Simulation summary

formula, system, method, result
isolated neutral F–Xe atom pair, lowest-energy spin-unrestricted solution found, scalar-relativistic r2SCAN, S² expectation value at an internuclear distance of 0.2 Å 3.75; S² expectation value at an internuclear distance of 0.25 Å 3.75; S² expectation value at an internuclear distance of 0.3 Å 0.75; S² expectation value at an internuclear distance of 0.35 Å 0.75; S² expectation value at an internuclear distance of 0.4 Å 0.75; S² expectation value at an internuclear distance of 0.45 Å 0.76
isolated neutral Ne–Rh atom pair, lowest-energy spin-unrestricted solution found, scalar-relativistic r2SCAN, S² expectation value at an internuclear distance of 0.5 Å 0.79; S² expectation value at an internuclear distance of 0.6 Å 0.79; S² expectation value at an internuclear distance of 0.7 Å 0.79; S² expectation value at an internuclear distance of 0.8 Å 0.80; S² expectation value at an internuclear distance of 0.9 Å 0.77; S² expectation value at an internuclear distance of 1 Å 0.76
isolated neutral N–Te atom pair, lowest-energy spin-unrestricted solution found, scalar-relativistic r2SCAN, S² expectation value at an internuclear distance of 0.45 Å 3.76; S² expectation value at an internuclear distance of 0.5 Å 3.76; S² expectation value at an internuclear distance of 0.6 Å 3.76; S² expectation value at an internuclear distance of 0.7 Å 0.76; S² expectation value at an internuclear distance of 0.8 Å 0.76; S² expectation value at an internuclear distance of 0.9 Å 3.76
an isolated pair of neutral Nb and Au atoms, "lowest electronic state found, spin-unrestricted", scalar-relativistic r2SCAN, S² expectation value at an internuclear distance of 0.35 Å 2.00; S² expectation value at an internuclear distance of 0.4 Å 2.01; S² expectation value at an internuclear distance of 0.45 Å 2.01; S² expectation value at an internuclear distance of 0.5 Å 6.01; S² expectation value at an internuclear distance of 0.6 Å 6.01; S² expectation value at an internuclear distance of 0.7 Å 6.01
isolated neutral Te–Ba atom pair, lowest-energy spin-unrestricted solution found, scalar-relativistic r2SCAN, S² expectation value at an internuclear distance of 0.35 Å 2.00; S² expectation value at an internuclear distance of 0.4 Å 2.01; S² expectation value at an internuclear distance of 0.45 Å 2.00; S² expectation value at an internuclear distance of 0.5 Å 2.01; S² expectation value at an internuclear distance of 0.6 Å 3.01; S² expectation value at an internuclear distance of 0.7 Å 0.00
an isolated pair of neutral Si and K atoms, "lowest electronic state found, spin-unrestricted", scalar-relativistic r2SCAN, S² expectation value at an internuclear distance of 0.15 Å 3.75; S² expectation value at an internuclear distance of 0.2 Å 0.75; S² expectation value at an internuclear distance of 0.25 Å 0.75; S² expectation value at an internuclear distance of 0.3 Å 0.75; S² expectation value at an internuclear distance of 0.35 Å 0.75; S² expectation value at an internuclear distance of 0.4 Å 0.75
isolated neutral H–Ti atom pair, lowest-energy spin-unrestricted solution found, scalar-relativistic r2SCAN, S² expectation value at an internuclear distance of 0.25 Å 3.76; S² expectation value at an internuclear distance of 0.3 Å 3.76; S² expectation value at an internuclear distance of 0.35 Å 3.76; S² expectation value at an internuclear distance of 0.4 Å 3.76; S² expectation value at an internuclear distance of 0.45 Å 3.76; S² expectation value at an internuclear distance of 0.5 Å 3.76
isolated neutral He–Mg atom pair, lowest-energy spin-unrestricted solution found, scalar-relativistic r2SCAN, S² expectation value at an internuclear distance of 0.05 Å 2.01; S² expectation value at an internuclear distance of 0.07 Å 2.01; S² expectation value at an internuclear distance of 0.1 Å 2.01; S² expectation value at an internuclear distance of 0.125 Å 2.01; S² expectation value at an internuclear distance of 0.15 Å 2.01; S² expectation value at an internuclear distance of 0.2 Å 2.01
an isolated pair of neutral F and S atoms, "lowest electronic state found, spin-unrestricted", scalar-relativistic r2SCAN, S² expectation value at an internuclear distance of 0.35 Å 0.75; S² expectation value at an internuclear distance of 0.4 Å 0.75; S² expectation value at an internuclear distance of 0.45 Å 0.75; S² expectation value at an internuclear distance of 0.5 Å 0.75; S² expectation value at an internuclear distance of 0.6 Å 0.76; S² expectation value at an internuclear distance of 0.7 Å 0.76
an isolated pair of neutral Nb and Sb atoms, "lowest electronic state found, spin-unrestricted", scalar-relativistic r2SCAN, S² expectation value at an internuclear distance of 0.8 Å 0.00; S² expectation value at an internuclear distance of 0.9 Å 0.00; S² expectation value at an internuclear distance of 1 Å 0.00; S² expectation value at an internuclear distance of 1.1 Å 0.00; S² expectation value at an internuclear distance of 1.2 Å 0.00; S² expectation value at an internuclear distance of 1.3 Å 2.01
isolated neutral Zn–Pd atom pair, lowest-energy spin-unrestricted solution found, scalar-relativistic r2SCAN, S² expectation value at an internuclear distance of 1.3 Å 0.00; S² expectation value at an internuclear distance of 1.4 Å 0.00; S² expectation value at an internuclear distance of 1.5 Å 0.00; S² expectation value at an internuclear distance of 1.6 Å 0.00; S² expectation value at an internuclear distance of 1.8 Å 0.00; S² expectation value at an internuclear distance of 2 Å 0.00
isolated neutral Si–Os atom pair, lowest-energy spin-unrestricted solution found, scalar-relativistic r2SCAN, S² expectation value at an internuclear distance of 2 Å 2.07
isolated neutral Ca–I atom pair, lowest-energy spin-unrestricted solution found, scalar-relativistic r2SCAN, S² expectation value at an internuclear distance of 2 Å 0.75; S² expectation value at an internuclear distance of 2.2 Å 0.75; S² expectation value at an internuclear distance of 2.4 Å 0.75
isolated neutral Nb–Ba atom pair, lowest-energy spin-unrestricted solution found, scalar-relativistic r2SCAN, S² expectation value at an internuclear distance of 0.35 Å 0.75; S² expectation value at an internuclear distance of 0.4 Å 0.75; S² expectation value at an internuclear distance of 0.45 Å 3.76; S² expectation value at an internuclear distance of 0.5 Å 3.76; S² expectation value at an internuclear distance of 0.6 Å 1.17; S² expectation value at an internuclear distance of 0.7 Å 3.79
isolated neutral Al–Cl atom pair, lowest-energy spin-unrestricted solution found, scalar-relativistic r2SCAN, S² expectation value at an internuclear distance of 1.5 Å 0.00; S² expectation value at an internuclear distance of 1.6 Å 0.00; S² expectation value at an internuclear distance of 1.8 Å 0.00
isolated neutral Y–Au atom pair, lowest-energy spin-unrestricted solution found, scalar-relativistic r2SCAN, S² expectation value at an internuclear distance of 0.8 Å 2.03; S² expectation value at an internuclear distance of 0.9 Å 2.03; S² expectation value at an internuclear distance of 1 Å 2.02; S² expectation value at an internuclear distance of 1.1 Å 2.02; S² expectation value at an internuclear distance of 1.2 Å 2.02; S² expectation value at an internuclear distance of 1.3 Å 2.01
isolated neutral Ge–Xe atom pair, lowest-energy spin-unrestricted solution found, scalar-relativistic r2SCAN, S² expectation value at an internuclear distance of 0.3 Å 2.01; S² expectation value at an internuclear distance of 0.35 Å 1.00; S² expectation value at an internuclear distance of 0.4 Å 1.00; S² expectation value at an internuclear distance of 0.45 Å 6.00; S² expectation value at an internuclear distance of 0.5 Å 6.01; S² expectation value at an internuclear distance of 0.6 Å 6.00
isolated neutral Y–Ta atom pair, lowest-energy spin-unrestricted solution found, scalar-relativistic r2SCAN, S² expectation value at an internuclear distance of 0.8 Å 0.00; S² expectation value at an internuclear distance of 0.9 Å 2.01; S² expectation value at an internuclear distance of 1 Å 2.01; S² expectation value at an internuclear distance of 1.1 Å 2.01; S² expectation value at an internuclear distance of 1.2 Å 2.01; S² expectation value at an internuclear distance of 1.3 Å 2.01
isolated neutral As–Hg atom pair, lowest-energy spin-unrestricted solution found, scalar-relativistic r2SCAN, S² expectation value at an internuclear distance of 0.35 Å 1.76; S² expectation value at an internuclear distance of 0.4 Å 0.75; S² expectation value at an internuclear distance of 0.45 Å 0.76; S² expectation value at an internuclear distance of 0.5 Å 0.76; S² expectation value at an internuclear distance of 0.6 Å 0.75; S² expectation value at an internuclear distance of 0.7 Å 0.75
isolated neutral Li–Ne atom pair, lowest-energy spin-unrestricted solution found, scalar-relativistic r2SCAN, S² expectation value at an internuclear distance of 0.6 Å 0.75; S² expectation value at an internuclear distance of 0.7 Å 0.75; S² expectation value at an internuclear distance of 0.8 Å 0.75; S² expectation value at an internuclear distance of 0.9 Å 0.75; S² expectation value at an internuclear distance of 1 Å 0.75; S² expectation value at an internuclear distance of 1.1 Å 0.75
isolated neutral Cu–Se atom pair, lowest-energy spin-unrestricted solution found, scalar-relativistic r2SCAN, S² expectation value at an internuclear distance of 1.2 Å 0.75; S² expectation value at an internuclear distance of 1.3 Å 0.75; S² expectation value at an internuclear distance of 1.4 Å 0.75; S² expectation value at an internuclear distance of 1.5 Å 0.75; S² expectation value at an internuclear distance of 1.6 Å 0.75; S² expectation value at an internuclear distance of 1.8 Å 0.76
isolated neutral Zn–Sn atom pair, lowest-energy spin-unrestricted solution found, scalar-relativistic r2SCAN, S² expectation value at an internuclear distance of 0.3 Å 2.01; S² expectation value at an internuclear distance of 0.35 Å 1.00; S² expectation value at an internuclear distance of 0.4 Å 0.00; S² expectation value at an internuclear distance of 0.45 Å 0.00; S² expectation value at an internuclear distance of 0.5 Å 0.00; S² expectation value at an internuclear distance of 0.6 Å 0.00
isolated neutral Ba–Tl atom pair, lowest-energy spin-unrestricted solution found, scalar-relativistic r2SCAN, S² expectation value at an internuclear distance of 2.6 Å 3.76; S² expectation value at an internuclear distance of 2.8 Å 3.76
isolated neutral Ne–Pb atom pair, lowest-energy spin-unrestricted solution found, scalar-relativistic r2SCAN, S² expectation value at an internuclear distance of 0.25 Å 2.01; S² expectation value at an internuclear distance of 0.3 Å 0.00; S² expectation value at an internuclear distance of 0.35 Å 2.01; S² expectation value at an internuclear distance of 0.4 Å 2.01; S² expectation value at an internuclear distance of 0.45 Å 2.01; S² expectation value at an internuclear distance of 0.5 Å 2.01
isolated neutral Ni–Mo atom pair, lowest-energy spin-unrestricted solution found, scalar-relativistic r2SCAN, S² expectation value at an internuclear distance of 1.2 Å 6.13; S² expectation value at an internuclear distance of 1.3 Å 6.07; S² expectation value at an internuclear distance of 1.4 Å 6.02; S² expectation value at an internuclear distance of 1.5 Å 6.03; S² expectation value at an internuclear distance of 1.6 Å 6.06; S² expectation value at an internuclear distance of 1.8 Å 6.13
isolated neutral Mn–Os atom pair, lowest-energy spin-unrestricted solution found, scalar-relativistic r2SCAN, S² expectation value at an internuclear distance of 0.3 Å 3.77; S² expectation value at an internuclear distance of 0.35 Å 3.76; S² expectation value at an internuclear distance of 0.4 Å 0.76; S² expectation value at an internuclear distance of 0.45 Å 0.75; S² expectation value at an internuclear distance of 0.5 Å 3.77; S² expectation value at an internuclear distance of 0.6 Å 8.75
isolated neutral H–Mn atom pair, lowest-energy spin-unrestricted solution found, scalar-relativistic r2SCAN, S² expectation value at an internuclear distance of 1.2 Å 6.16; S² expectation value at an internuclear distance of 1.3 Å 6.24
isolated neutral Rb–Re atom pair, lowest-energy spin-unrestricted solution found, scalar-relativistic r2SCAN, S² expectation value at an internuclear distance of 0.35 Å 2.04; S² expectation value at an internuclear distance of 0.4 Å 0.00; S² expectation value at an internuclear distance of 0.45 Å 0.00; S² expectation value at an internuclear distance of 0.5 Å 0.00; S² expectation value at an internuclear distance of 0.6 Å 0.00; S² expectation value at an internuclear distance of 0.7 Å 0.00
an isolated pair of neutral Li and Te atoms, "lowest electronic state found, spin-unrestricted", scalar-relativistic r2SCAN, S² expectation value at an internuclear distance of 0.8 Å 0.76; S² expectation value at an internuclear distance of 0.9 Å 0.76; S² expectation value at an internuclear distance of 1 Å 0.76; S² expectation value at an internuclear distance of 1.1 Å 0.76; S² expectation value at an internuclear distance of 1.2 Å 0.76; S² expectation value at an internuclear distance of 1.3 Å 0.76
isolated neutral K–Fe atom pair, lowest-energy spin-unrestricted solution found, scalar-relativistic r2SCAN, S² expectation value at an internuclear distance of 1.1 Å 0.75; S² expectation value at an internuclear distance of 1.2 Å 0.75; S² expectation value at an internuclear distance of 1.3 Å 0.76; S² expectation value at an internuclear distance of 1.4 Å 0.77; S² expectation value at an internuclear distance of 1.5 Å 0.81; S² expectation value at an internuclear distance of 1.6 Å 0.92
an isolated pair of neutral P and W atoms, "lowest electronic state found, spin-unrestricted", scalar-relativistic r2SCAN, S² expectation value at an internuclear distance of 0.25 Å 0.75; S² expectation value at an internuclear distance of 0.3 Å 0.75; S² expectation value at an internuclear distance of 0.35 Å 0.76; S² expectation value at an internuclear distance of 0.4 Å 0.76; S² expectation value at an internuclear distance of 0.45 Å 0.75; S² expectation value at an internuclear distance of 0.5 Å 0.75
isolated neutral Ar–K atom pair, lowest-energy spin-unrestricted solution found, scalar-relativistic r2SCAN, S² expectation value at an internuclear distance of 1.6 Å 0.75; S² expectation value at an internuclear distance of 1.8 Å 0.75; S² expectation value at an internuclear distance of 2 Å 0.75; S² expectation value at an internuclear distance of 2.2 Å 0.75; S² expectation value at an internuclear distance of 2.4 Å 0.75; S² expectation value at an internuclear distance of 2.6 Å 0.75